Task: estimate the PBEsol on HSE06 geometries result for Cr incorporated on the Si sublattice in beta-Si3N4 (charge 0, spin 1, about Cs symmetry, nucleus: N with 2 Si at 1.73 Å and 1 Cr at 1.79 Å, 1.79 Å from the atom with the most spin).
Answer: isotropic ¹⁴N hyperfine coupling a -4.22 MHz, axial ¹⁴N hyperfine coupling b (A∥ = a + 2b) 0.53 MHz, quadrupole coupling eQVzz/h of ¹⁴N -0.85 MHz and net spin on the atom (in its Voronoi cell) -0.014 electrons

Task: estimate the r²SCAN result for Si on Ga's site next to a vacancy of In in InGaZnO4 in P2/m (Ga and Zn ordered in rows, charge -2, C1 symmetry, local vibrational mode: the 4th highest of 4, mainly a stretch of O-Si).
Answer: share of the mode's kinetic energy (on an O 1.68 Å from the defect's Si) 0.53, share of the mode's kinetic energy (on an O 1.66 Å from the defect's Si) 0.18, share of the mode's kinetic energy (on the defect's Si) 0.14 and share of the mode's kinetic energy (on an O 1.64 Å from the defect's Si) 0.09

Task: estimate the r2SCAN+rVV10 result for one Kr atom in glassy AlN (at one cell's lowest site, centred 2.5 Å from the nearest atom of the undisturbed glass, closest contact Kr to Al 2.61 Å) (remark: not checked against measurements; a learned potential made the glass).
Answer: solution energy (from the free gas, negative if bound) 2.50 eV and zero-point correction to the solution energy 0.03 eV

Q: What does r2SCAN+rVV10//rev-vdW-DF2 give for CCCC adsorbed on Ru/Si-terminated CsCl-type RuSi(110) (remark: the same calculation in rev-vdW-DF2 missed its lab check; the surface itself rearranges)?
A: The formation energy (against CH4(g) and H2(g)) is 9.15 eV.

Task: estimate the scalar-relativistic ωB97M-V result for the tin–tellurium neutral-atom pair in isolation (lowest electronic state found, head-on collision, by centre-of-mass energy) (remark: not checked against measurements).
Answer: distance of closest approach (at 1000 eV) 0.736 Å and distance of closest approach (at 3000 eV) 0.531 Å

Task: estimate the ωB97M-V//r2SCAN+rVV10 result for SiMe3Cl adsorbed on aminated monoclinic HfO2(001), with 3.8 bridging NH2 and 3.8 bridging OH per nm² (coverage 0.95 per nm², intact) (remark: not checked against measurements; the surface is metastable, as it has a lower form; at best metastable, as a reacted form is lower in r2SCAN+rVV10).
Answer: adsorption energy (negative if bound) -0.59 eV

Task: estimate the r2SCAN+rVV10 result for Mg and Si co-doped wurtzite Al0.75Sc0.25N (8.33% and 8.33% of cation sites, respectively) (stress-free, one quasi-random Al28Sc12Si4Mg4N48 cell).
Answer: longitudinal sound speed along c at open circuit 9.22 km/s

Q: What does scalar-relativistic r2SCAN give for the hydrogen–lithium neutral-atom pair in isolation (lowest electronic state found)?
A: The highest occupied orbital energy (0.25 Å apart) is -5.08 eV, the highest occupied orbital energy (0.3 Å apart) is -4.80 eV, the highest occupied orbital energy (0.35 Å apart) is -4.53 eV, the highest occupied orbital energy (0.4 Å apart) is -4.33 eV, the highest occupied orbital energy (0.45 Å apart) is -4.10 eV and the highest occupied orbital energy (0.5 Å apart) is -3.77 eV.

Task: estimate the HISS + transition-state theory with a kT/h prefactor result for a Ge dangling bond (backed by three Ge) near the interface of GeO2 on Ge(001) (1.5 Å into the Ge from interface 2, total charge 0, reaction: Ge-H → bare Ge + H in a nearby bond) (remark: one path at one site in one model; not checked against measurements).
Answer: log10 of the zero-point-corrected forward rate per second (at 125 °C) -15.5, log10 of the zero-point-corrected forward rate per second (at 400 °C) -3.6, log10 of the zero-point-corrected reverse rate per second (at 125 °C) 4.0 and log10 of the zero-point-corrected reverse rate per second (at 400 °C) 7.9

Q: What does GGA-PBEsol give for the solute Cu on the (111) surface of Pt in Fm-3m (unreconstructed, with the B step (close-packed, with a triangular microfacet), on the vicinal (332) surface with terraces 12.8 Å wide, one Cu per 8.3 Å of step, with Cu in place of a top-layer Pt atom in the terrace's middle) (remark: converged only to about 0.04 eV)?
A: The change in the work function from the clean surface's is -0.10 eV.

Q: What does r2SCAN+rVV10 give for a shorted capacitor of wurtzite Al0.67Sc0.33N (0001) between Cu(111) electrodes (8 cation planes thick, ordered alloy with zigzag chains of the rarer cation, fcc Cu strained to fit the film, abrupt single-domain model) (remark: not checked against measurements)?
A: The out-of-plane polarization in the film's middle as a share of the bulk's is 99 %.

Q: What does ωB97M-V without VV10//ωB97X-D3(BJ) give for gaseous MoCp(allyl)(CO) (name: (allyl)(carbonyl)(cyclopentadienyl)molybdenum) (remark: a ground state's spin is unsure)?
A: The dipole moment is 2.44 D.